Computed values

compound, symmetry, system, theory, result
Ti2W5, Fmmm, +1% uniaxial strain along [100], RPBE, DOS within ~0.2 eV of E_F 0.835 states/eV per atom
TiTaN2, P-6m2, -, SCAN, DOS within ~0.2 eV of E_F 0.422 states/eV per atom; mean magnitude of the group velocity on the Fermi surface 3.956 10⁵ m/s
Ti3Co3GeSi2, P-6, -, revTPSS, DOS within ~0.2 eV of E_F 0.719 states/eV per atom
TiGeSi, No. 43, [100]–[001] shear strain: +2.4%, PW91, DOS within ~0.2 eV of E_F 0.348 states/eV per atom
SnZrSe4, No. 65, at 3 GPa, rev-vdW-DF2, DOS within ~0.2 eV of E_F 0.238 states/eV per atom
AlBNP, No. 25, -, DFT-r2SCAN, DOS within ~0.2 eV of E_F 0.149 states/eV per atom
InAlBi2, R-3m, +3% uniaxial strain along [0001], DFT-r2SCAN, DOS within ~0.2 eV of E_F 0.568 states/eV per atom; mean magnitude of the group velocity on the Fermi surface 8.341 10⁵ m/s
CdAg2Au, No. 156, in the AuAg2In lattice, DFT-PBE, "DOS within ~0.2 eV of E_F 0.297 states/eV per atom; mean magnitude of the group velocity on the Fermi surface 11.03 10⁵ m/s; isotropically averaged Drude plasma energy 7.726 eV; Drude ħω_p (ab-plane component) 7.691 eV; bare c-axis plasma frequency ω_p,c 7.795 eV; direction-averaged resistivity scaling figure of merit (ρ_0λ) 10.31 10⁻¹⁶ Ω m²"
ZrNiGe2, Pmn21, +2% biaxial strain in the (010) plane, DFT (LDA), DOS within ~0.2 eV of E_F 0.408 states/eV per atom; E_strained − E_unstrained 8.310 meV/atom; mean in-plane stress σ_∥ (positive = tensile) 4.192 GPa
AlZr, No. 123, +0.8% [001] uniaxial strain, DFT-PBEsol, "DOS within ~0.2 eV of E_F 0.750 states/eV per atom; mean magnitude of the group velocity on the Fermi surface 4.912 10⁵ m/s; E_strained − E_unstrained 0.373 meV/atom; σ (uniaxial, tension positive) 0.815 GPa"
PtNiAl3, P3m1, "+3% biaxial strain in the (0001) plane, other dimensions held", DFT-PBE, DOS within ~0.2 eV of E_F 0.229 states/eV per atom; E_strained − E_unstrained 25.46 meV/atom; mean in-plane stress σ_∥ (positive = tensile) 8.444 GPa
BiGaPb6, No. 166, -, DFT-PBE, DOS within ~0.2 eV of E_F 0.625 states/eV per atom